Simulation summary

With RPBE, we obtain for regular network Ga-O bond near the interface of a-InGa3Zn2O8 with an a-HfO2 overlayer (2.2 Å into the amorphous InGa3Zn2O8 from interface 1, total charge 0, reaction: Ga-O + HF → Ga-F + H-O) (remark: one path at one site in one model; the bonds that change differ from those named; an end point may not be fully relaxed; more than one step, with one saddle converged; the path dips below its start; not checked against measurements) a forward barrier of 1.06 eV. With LAK on r2SCAN geometries, we obtain for an O atom (bonded to 1 Ga and 2 Zn; 3.74 Å from the defect) at interstitial H (charge -1; as a hydroxyl; nearest metals Zn at 2.4 Å, Ga at 2.5 Å, In at 2.6 Å, In at 2.7 Å and In at 2.8 Å) in amorphous 5:1:3 indium-gallium-zinc oxide (remark: such values missed their lab check; a learned potential made the glass; metals trap two of the electrons, and in HSE06 such forms are almost never as stable as charge +1) a quadrupole coupling C_Q of ¹⁷O of 4.97 MHz. Calculations on a free-standing (100) film of 8 cation layers cut from brookite (Pbca) TiO2 (indexed on a 9.2 × 5.4 × 5.1 Å cell, bare) with LDA on r2SCAN+rVV10 geometries (remark: not checked against measurements; these methods wrongly put other TiO2 phases below rutile) yield an energy relative to the bulk rutile (P42/mnm) phase of 230.9 meV per cation and an energy of the crystal that it was cut from relative to the bulk rutile (P42/mnm) phase of -31.7 meV per cation. Calculations on an O atom (bonded to 3 In at 2.12 to 2.16 Å) in amorphous In2O3 (defect-free, quenched sample 3) with r2SCAN meta-GGA (remark: such values missed their lab check; a learned potential made the glass) yield a quadrupole coupling C_Q of ¹⁷O of 2.73 MHz and a field-gradient asymmetry η of 0.43.